Computed values

We ran r2SCAN+rVV10 on the (314̄0) 180° domain wall in wurtzite MgTe (an IDB* broken by a kink at every 3.5 cells, which steps forward by shifting these kinks along, with both directions across the polar axis strained by +3%) (remark: not checked against measurements; small changes of the gap are unreliable) and found that its calculated band gap (of a single domain, on the supercell's k-mesh) is 2.8 eV, its calculated band gap (with the walls, on the supercell's k-mesh) is 2.8 eV, its VBM shift relative to a single domain is 0.03 eV and its CBM relative to the single-domain CBM is 0.00 eV.
We ran PBEsol ΔSCF on r2SCAN+rVV10 geometries on a surface Mo atom (bonded to 2 O and 10 Mo, and to N of the adsorbate; 1.0 Å below the adsorbate-free surface's top heavy atom) beside intact adsorbed HfCp(NMe2)3 on Mo(110), with half a layer of O in threefold hollows (2×1) (coverage 0.89 per nm²) (remark: its lab check passed, but had no case like this; at best metastable, as a reacted form is lower) and found that its Mo 3d5/2 XPS peak position on a Fermi-referenced binding-energy scale calibrated with one measured line is 228.35 eV and its ΔBE(Mo 3d5/2) vs. the substrate peak is 0.45 eV.